DFT results

stannite CuZn2GaSe4 (I-42m), Se monovacancy / DD-RSH-CAM (remark: further charges may be stable) / transition level above valence band (+2/0): 1.00 eV / transition level below conduction band (+2/0): 1.43 eV / transition level above valence band (0/-2): 2.40 eV / transition level below conduction band (0/-2): 0.03 eV
Li5TaO5 (C2/m), antisite Ta on the Li sublattice, Wyckoff position 4i (0.29, 0, 0.15) / r2SCAN with HSE06 band edges / emission width at 300 K (hole capture at charge +3): 0.73 eV
anti-K2NiF4-type Ca4Bi2O, La incorporated on the Ca sublattice, 4e site at (0, 0, 0.16), most favorable growth conditions for the defect / r2SCAN+rVV10 with HSE06 band edges / formation energy with Fermi level in mid gap: -0.10 eV
K3PaSn2S6 (C2/m), antisite Pa on the Sn sublattice / r2SCAN+rVV10 with HSE06 band edges (remark: further charges may be stable) / zero phonon line (hole capture at charge 0): 1.07 eV / relaxation energy (hole capture at charge 0): 0.30 eV / mean phonon energy (hole capture at charge 0): 29 meV / lower bound on the Huang Rhys factor (hole capture at charge 0): 10.4 / classical barrier to nonradiative capture (hole capture at charge 0): 0.48 eV / emission peak if radiative (hole capture at charge 0): 0.76 eV